Simulation summary

r2SCAN + Landauer transport gives Ta segregated at the fcc Rh Σ5 (210)[001] symmetric tilt GB (replacing Rh, 6.19 solute atoms per nm²) (remark: this method missed its lab check on pure metals' clean boundaries; may not be converged) an added area-specific resistance vs. the undoped boundary of 0.517 fΩ m², a RA of 0.826 fΩ m², a 1 − T̄ (T̄ = mean electron transmission probability) of 66.1 % and a Landauer–Büttiker conductance per unit area of 0.7997 ×10¹⁵ S/m².
LDA + Landauer transport gives Mn substituting for Al at the Σ3 (112)[1-10] symmetric tilt grain boundary in CsCl-type NiAl (2.49 solute atoms per nm²) (remark: the same calculation in r2SCAN missed its lab check on pure metals' clean boundaries; the functionals differ widely on the added resistance; what a magnetic solute adds depends strongly on the functional; may not be converged) an added area-specific resistance vs. the undoped boundary of 0.152 fΩ m², a RA of 0.425 fΩ m², a 1 − T̄ (T̄ = mean electron transmission probability) of 30.9 % and a Landauer–Büttiker conductance per unit area of 0.7265 ×10¹⁵ S/m².
r2SCAN + Landauer transport gives C at the Σ7 (321)[-111] symmetric tilt grain boundary in bcc W (interstitial, 5.32 solute atoms per nm²) (remark: this method missed its lab check on pure metals' clean boundaries; the solute changed the boundary's structure; may not be converged) an added area-specific resistance vs. the undoped boundary of 0.57 fΩ m², a RA of 1.75 fΩ m², a 1 − T̄ (T̄ = mean electron transmission probability) of 59.2 % and a Landauer–Büttiker conductance per unit area of 0.3388 ×10¹⁵ S/m².
r2SCAN + Landauer transport gives H segregated at the fcc Ir Σ5 (210)[001] symmetric tilt GB (interstitial solute, 6.05×10¹⁴ atoms/cm²) (remark: this method missed its lab check on pure metals' clean boundaries; may not be converged) an added area-specific resistance vs. the undoped boundary of -0.020 fΩ m², a RA of 0.438 fΩ m², a 1 − T̄ (T̄ = mean electron transmission probability) of 47.3 % and a Landauer–Büttiker conductance per unit area of 1.080 ×10¹⁵ S/m².
r2SCAN + Landauer transport gives the S-doped Σ13 (320)[001] symmetric tilt GB in fcc Cu (replacing Cu, 4.34 solute atoms per nm²) (remark: this method missed its lab check on pure metals' clean boundaries; the solute changed the boundary's structure; may not be converged) an added area-specific resistance vs. the undoped boundary of 0.589 fΩ m², a RA of 0.706 fΩ m², a 1 − T̄ (T̄ = mean electron transmission probability) of 45.1 % and a Landauer–Büttiker conductance per unit area of 0.6396 ×10¹⁵ S/m².
PBEsol + Landauer transport gives Si segregated at the fcc Al Σ5 (310)[001] symmetric tilt GB (replacing Al, 0.99 solute atoms per nm²) (remark: the same calculation in r2SCAN missed its lab check on pure metals' clean boundaries; may not be converged) an added area-specific resistance vs. the undoped boundary of 0.003 fΩ m², a RA of 0.321 fΩ m², a 1 − T̄ (T̄ = mean electron transmission probability) of 32.7 % and a Landauer–Büttiker conductance per unit area of 1.020 ×10¹⁵ S/m².
r2SCAN + Landauer transport gives F_i at the Σ5(210)[001] STGB in L1_2 Al₃Sc (boundary loaded with 0.89 solute atoms per nm²) (remark: this method missed its lab check on pure metals' clean boundaries) an added area-specific resistance vs. the undoped boundary of 0.26 fΩ m², a RA of 1.80 fΩ m², a 1 − T̄ (T̄ = mean electron transmission probability) of 50.9 % and a Landauer–Büttiker conductance per unit area of 0.2825 ×10¹⁵ S/m².
r2SCAN + Landauer transport predicts that C at the Σ5 (310)[001] symmetric tilt grain boundary in bcc Mo (interstitial, 1.27 solute atoms per nm²) (remark: this method missed its lab check on pure metals' clean boundaries; may not be converged) has an added area-specific resistance vs. the undoped boundary of 0.096 fΩ m², a RA of 0.762 fΩ m², a 1 − T̄ (T̄ = mean electron transmission probability) of 48.3 % and a Landauer–Büttiker conductance per unit area of 0.6338 ×10¹⁵ S/m².